First-principles data

At the SevenNet-l3i5 (machine-learned potential) level, Hg4 S2 Se1 Te1 (space group Cm) shows a G_VRH of 9.72 GPa, an E_VRH of 26.96 GPa, a Voigt-Reuss-Hill Poisson ratio ν_VRH of 0.386, a longitudinal acoustic velocity (polycrystalline average) of 2.672 km/s, an aggregate shear-wave velocity V_S of 1.150 km/s and a θ_D from elastic constants of 124.1 K.

According to PET-MAD-S 1.6 (machine-learned potential), C1 Mg2 Na2 S1 (space group P4mm) has a G_VRH of 27.20 GPa, an E_VRH of 67.80 GPa, a C11 of 120.0 GPa, a C12 of 1.18 GPa, a C13 of 22.09 GPa and a C33 of 73.62 GPa.

According to GFN1-xTB (tight binding), As1 Ga2 In3 N4 (space group Imm2) has a G_VRH of 20.85 GPa, an E_VRH of 57.44 GPa, a Voigt-Reuss-Hill Poisson ratio ν_VRH of 0.378, a H_V (empirical estimate) of 3.148 GPa, a longitudinal acoustic velocity (polycrystalline average) of 4.196 km/s and an aggregate shear-wave velocity V_S of 1.860 km/s.

According to PET-MAD-S 1.6+D3(BJ) (machine-learned potential), Bi2 S3 Sb2 Te3 (space group Cm) has a G_VRH of 17.01 GPa, an E_VRH of 42.59 GPa and a Voigt-Reuss-Hill Poisson ratio ν_VRH of 0.252.